According to r²SCAN ΔSCF, a Ga atom (neighbours O at 1.85, 1.88, 1.89 and 1.91 Å; nearest metal Zn at 2.93 Å; 2.15 Å from the defect) at an O vacancy (charge +2; the missing O was bonded to 1 In and 2 Ga; nearest metals Ga at 1.9 Å, In at 2.0 Å, Ga at 2.2 Å, In at 2.9 Å and Ga at 3.6 Å) in amorphous indium gallium zinc oxide with an atomic ratio of In:Ga:Zn = 2:3:1 (remark: not checked against measurements; a learned potential made the glass; includes a lasting rearrangement of the glass; without the cell's charged background, about 0.2 eV higher per unit of positive charge) has a ΔBE(Ga 2p) relative to the Ga mean in the defect-free film of 0.40 eV. At the HSE06 ΔSCF on r²SCAN geometries level, a Ga atom (with a share of the trapped electrons; neighbours O at 1.91, 1.91 and 1.94 Å; nearest metal Ga at 2.45 Å; 1.66 Å from the defect) at an O vacancy holding one H (charge -1; as H on metal; the missing O was bonded to 3 Ga; nearest metals Ga at 1.5 Å, Ga at 1.7 Å, Ga at 2.0 Å, Ga at 3.1 Å and Ga at 3.3 Å) in amorphous Ga2O3 (a-Ga2O3) (remark: not checked against measurements; a learned potential made the glass; metals trap two of the electrons; without the cell's charged background, about 0.2 eV higher per unit of positive charge) shows a ΔBE(Ga 2p) relative to the Ga mean in the defect-free film of -0.75 eV. According to HSE06 ΔSCF on r²SCAN geometries, a metal with a share of the trapped electrons at interstitial H (charge -1; with two electrons trapped on metals) in amorphous Ga-Zn oxide (Ga:Zn = 5:1) (remark: not checked against measurements; a learned potential made the glass; without the cell's charged background, about 0.2 eV higher per unit of positive charge; some sites may ionize in a larger cell; some sites aren't minima in HSE06; most sites include a lasting rearrangement of the glass) has an average Ga 2p binding energy shift for 57 sites occupied by Ga, with respect to the Ga average in the defect-free film of -0.55 eV, a ΔEB(Ga 2p) relative to the Ga average in the defect-free film (minimum of 57 Ga sites) of -1.31 eV, a maximum ΔEB(Ga 2p) over 57 Ga-occupied sites, referenced to the mean for Ga in the defect-free film of 0.05 eV, a mean Ga 2p core-level binding-energy shift over the 49 sites bonded to 3 O (relative to the Ga mean in the defect-free film) of -0.55 eV and a mean Ga 2p core-level binding-energy shift over the 8 sites bonded to 4 O (relative to the Ga mean in the defect-free film) of -0.59 eV.